Zr4Nb2C3As3 (C2/c) by DFT-r2SCAN -> resistivity–mean free path product along the worst axis 40.8 ×10⁻¹⁶ Ω m²
La2Ag2In3 (C2/m) by DFT-r2SCAN -> resistivity–mean free path product along the worst axis 23.8 ×10⁻¹⁶ Ω m²
ZnNiNb (Pmma, No. 51) by DFT-r2SCAN -> resistivity–mean free path product along the worst axis 56.0 ×10⁻¹⁶ Ω m²
In4Ag2Ca (Pnma, No. 62) by DFT-r2SCAN -> resistivity–mean free path product along the worst axis 38.2 ×10⁻¹⁶ Ω m²